| compound | space group | case | functional | remark | activation energy for dissociative chemisorption of H2(g) (ML potential energies and geometries) [eV] | transition-state energy for H2 dissociation (MLIP energies and geometries) [eV] |
|---|---|---|---|---|---|---|
| Ni2Cu14Te15 | Pm, no. 6 | (001) surface | PET-MAD, on structures that it relaxed and DFT didn't | on the first side of (001), nearest to Cu and Ni | 0.21 | 0.21 |